Calculated properties

compound, symmetry, case, theory, remark, highest-frequency Γ mode without LO–TO splitting [1/cm]
hexagonal BaCaAsH, P63mc, -, DFT-PBEsol, without LO-TO splitting, 830
BaAgZn2, R-3m, -, HISS, without LO-TO splitting, 157
Ca2Zn4AlGa3, C222, -, DFT-PBEsol, without LO-TO splitting, 268
rhombohedral ordered ScAs0.5Sb0.5, R-3m, -, DFT-PBEsol, without LO-TO splitting, 255
cubic Pb2CoPO6, Fm-3m, -, DFT-r2SCAN, without LO-TO splitting, 667
hexagonal Fe6GaGe2, P-62m, -, DFT-r2SCAN, doubtful: it relaxed to a cell whose proportions differ from the given one's by over 8%; without LO-TO splitting, 267
orthorhombic Cu5PS4Cl2, Amm2, -, MACE-MPA-0 (machine-learned potential), without LO-TO splitting, 446
orthorhombic VMnIrNi, Pmmm, -, DFT (LDA), without LO-TO splitting, 273
tetragonal TiNiCu2, P4/nmm, -, DFT-PBEsol, without LO-TO splitting, 291
CdPtF6, P-31c, -, MACE-MPA-0 (machine-learned potential), without LO-TO splitting, 610
B2 AgSc, -, -0.5% (001) biaxial strain, DFT-PBEsol, without LO-TO splitting, 168
MoWO6, P4mm, -1% biaxial strain in the (001) plane, PET-MAD-S 1.6 (machine-learned potential), without LO-TO splitting, 1026
rhombohedral Lu2SbBi, R-3m, -, DFT-PBEsol, without LO-TO splitting, 142
orthorhombic BaCdH4F8, F222, -, SevenNet-0+D3(BJ) (machine-learned potential), without LO-TO splitting, 1574
Hf2Ti2IrCu, P4/mmm, -, PET-MAD-S 1.6 (machine-learned potential), without LO-TO splitting, 278
orthorhombic Ir3Ru4, Imm2, -, SevenNet-0 (machine-learned potential), without LO-TO splitting, 191
Sr2CdPBi, Cmc21, -, MACE-MPA-0+D3(BJ) (machine-learned potential), without LO-TO splitting, 226
monoclinic Y2ScAlO6, C2/m, -, DFT-PBEsol, without LO-TO splitting, 724
tetragonal Ba2ZrSnO6, P4/mmm, -, rigid-ion Morse (force field), without LO-TO splitting, 846
orthorhombic BeMg4Se3Te2, Imm2, -, SevenNet-l3i5 (machine-learned potential), without LO-TO splitting, 402
Hf8Ru3Zn, P4/mmm, -, DFT-PBEsol, without LO-TO splitting, 184
orthorhombic Cr3Zn, Cmmm, -, DFT-PBEsol, without LO-TO splitting, 330
orthorhombic HfZr2TiO8, C222, -1.5% (010) biaxial strain, DFT-PBEsol, without LO-TO splitting, 834
monoclinic SnPd2SbBi2, Cm, -, DFT-PBEsol, without LO-TO splitting, 140
MnNiSn, F-43m, -, PET-OMat-S (machine-learned potential), without LO-TO splitting, 222
YAg, Cmcm, -, PET-OMat-S (machine-learned potential), without LO-TO splitting, 138
orthorhombic Fe3Co4Ni5, Pmm2, -, EAM (force field), without LO-TO splitting, 310
hexagonal Nb2NiAl3, P63/mmc, -, MACE-MPA-0 (machine-learned potential), without LO-TO splitting, 455
tetragonal In3BSb4, P4/mmm, -, PET-MAD-S 1.6 (machine-learned potential), without LO-TO splitting, 585
rhombohedral KIBr2, R-3m, -, PET-OMat-S (machine-learned potential), without LO-TO splitting, 156
SrCdSSe, R3m, -, DFT-PBEsol, without LO-TO splitting, 218
CdBr2, -, "2D sheet, uniaxially strained in-plane by +2%, normal to a shortest lattice vector", DFT-r2SCAN, without LO-TO splitting, 178